formula; symmetry; system; theory; remark; result
amorphous In-Zn oxide (In:Zn = 1:5); -; 12 In atoms, defect-free, quenched sample 5; HSE06 on r2SCAN geometries; "such values missed their lab check, which had only other elements; a learned potential made the glass"; "¹¹⁵In C_Q magnitude averaged over all sites 222 MHz; average magnitude of C_Q(¹¹⁵In) for the 3 In atoms bonded to 5 O 253 MHz; average magnitude of C_Q(¹¹⁵In) for the 7 In atoms bonded to 6 O 195 MHz"
interfacial Si dangling bond with two Si and one Ge neighbours at HfO2/SiO2 on Si0.75Ge0.25(001) coherently strained to Si; -; 0.4 Å into the Si0.75Ge0.25 from interface 1, the upper (001) face of Si0.75Ge0.25 against SiO2, total charge 0, reaction: Si-H + H2O → Si-OH + H2; RPBE; "one path at one site in one model; more than one step, with one saddle converged; not checked against measurements"; forward activation energy 2.71 eV
substitutional Rh impurity at a lattice site 4.6 Å beneath the (100) surface of W; -; -; rev-vdW-DF2; this method missed its lab check on pure metals; ΔE_sub (Rh from Rh(s), W to W(s)) 0.68 eV
Al1 N2 Ti1; I4_1/amd; Ar trapped at a vacancy of Ti, Ar next to 6 N and 7 Ti and 5 Al, one Al atom moved from its own site to a site of Ti, including the vacancy's formation, Ar taken from Ar gas, removed Ti referred to the pure element; PBEsol on rescaled r2SCAN geometries; not checked against measurements; "energy of solution ΔE_sol (ZPE not included) 11.17 eV; energy of solution corrected for zero-point vibrations using r2SCAN frequencies 11.23 eV"
AlH2Cl* → AlHCl* + H* over the clean Al-terminated D023-ZrAl3(110) surface; -; -; optB88-vdW//rev-vdW-DF2; this method puts whole depositions too far uphill; reaction energy at infinite separation of the adsorbed species 0.22 eV
zb-ZnO:Li,In with Li on 16.7% and In on 16.7% of cation sites; -; 0 GPa, Zn32Li8In8O48 quasirandom supercell, single configuration; r2SCAN+rVV10; -; "average effective coordination number of Zn 3.9; mean bond distance of Zn to its bonded neighbours 1.965 angstrom; average effective coordination number of In 4.0; mean bond distance of In to its bonded neighbours 2.059 angstrom; average effective coordination number of Li 3.9; mean bond distance of Li to its bonded neighbours 1.961 angstrom"
Co1 Si1; P2_13; antisite disorder, LRO parameter η = 0.90 (η = 1 perfectly ordered, η = 0 random), spins initialized parallel; LDA on PBEsol geometries; -; "average magnitude of the atomic magnetic moments 0.04 μ_B; max. abs. site magnetic moment 1.40 μ_B"
bare monoclinic HfO2(-111); -; "C atom (bonded to 2 H, O and C; one of 4 alike) of intact adsorbed Si(OEt)4, coverage 0.76 per nm²"; r2SCAN ΔSCF on r2SCAN+rVV10 geometries; not checked against measurements; "C 1s core-electron binding-energy shift referenced to the C with 2 H, O and C neighbours in gas-phase tetraethoxysilane -0.16 eV; initial-state part of the C 1s shift (relative to C bonded to 2 H, O and C in gaseous Si(OEt)4) 1.03 eV; final-state (screening) part of the C 1s shift (relative to C bonded to 2 H, O and C in gaseous Si(OEt)4) -1.19 eV"
incoming H atom adsorbed on Rh(211) with 7.5 CH3 per nm² already on the surface; -; in-plane cell area 1.07 nm²; optB88-vdW//rev-vdW-DF2; the same calculation in rev-vdW-DF2 missed its lab check on clean surfaces; "formation energy referenced to gas-phase H2 -0.29 eV; shift in adsorption energy vs. the clean surface (positive if weaker) 0.23 eV"
zinc-blende CdTe; F-43m; Ge_{Cd} defect, net magnetization 0 μB (q = +2), 1 μB (q = +1); r2SCAN + one-dimensional multiphonon theory with HSE06 coupling; "other routes probably dominate; depends on where the coupling is taken; such values missed their lab check badly, and real capture can be far faster"; direct non-radiative multiphonon capture cross-section for holes at room temperature, defect initially in charge state +1 9.8e-20 cm²
bare Al(100) surface; -; one impact of a neutral 25 eV Ar atom, normal incidence, aimed 0.1 Å from the topmost Al atom, impact parameters 0.10 Å to top-layer Al and 1.90 Å to Al lying 2.1 Å below the top, slab temperature 0 K, depth measured from the topmost host atom (negative above it); r2SCAN molecular dynamics; one trajectory, not a mean; lattice kinetic energy of the slab at time 311.4 fs 2.94 eV
HCl-mediated Ge–O bond scission in the GeO model cluster Ge(OH)-OGeOH in water; -; explicit solvation by 3 extra waters, 1 molar etchant in preassociated form, associative channel; ωB97M-V/SMD//B3LYP-D4; this method missed its lab check; "gas-phase electronic contribution to the activation free energy at 25 °C 57.1 kJ/mol; continuum solvation term of the activation Gibbs energy ΔG‡ at 25 °C -21.0 kJ/mol; ZPE part of the Gibbs barrier (25 °C) -13.7 kJ/mol; thermal enthalpy term ΔH‡_therm of the Gibbs energy of activation at 25 °C -0.5 kJ/mol; −TΔS‡ at 25 °C 0.4 kJ/mol"
MgO; Fm-3m; Cu on Mg's site, charge +1, spin 1, about Oh symmetry; r2SCAN on HSE06 geometries; -; "total net spin on copper atoms 0.97 electrons; total net spin on magnesium atoms 0.01 electrons; total net spin on oxygen atoms 1.02 electrons"
clean InP(110); -; "C atom (bonded to 3 H and Si; one of 6 alike) of intact adsorbed SiMe3(NHSiMe3), adsorbed at a surface density of 0.68 × 10¹⁴ per cm²"; HSE06 ΔSCF on r2SCAN+rVV10 geometries; its lab check passed, but had no case like this; C 1s binding energy (referenced to the vacuum level of the adsorbate-free surface, calibrated to one measured line) 289.62 eV
diffusion of the pair of substitutional Cl and a vacancy on Rh sites along the Σ3 (111)[1-10] symmetric tilt grain boundary in CsCl-type RhAl; -; -; PBEsol; "not checked against measurements; a path might leave an antisite behind"; "migration barrier E_m, [1-10] direction 1.99 eV; migration barrier E_m, [11-2] direction 1.99 eV; lowest activation energy for migration along the boundary minus that in the bulk -1.71 eV; migration barrier in the easiest direction minus the bulk's, plus the segregation energy -3.29 eV"
wurtzite AlN; P6_3mc; Ta_{Al} defect, charge +1, spin 1/2, about Cs symmetry, nucleus: Al with 4 N at 1.87 to 1.91 Å, 3.03 Å from the atom with the most spin; r2SCAN on HSE06 geometries; -; net unpaired spin inside the atomic Voronoi polyhedron 0.011 electrons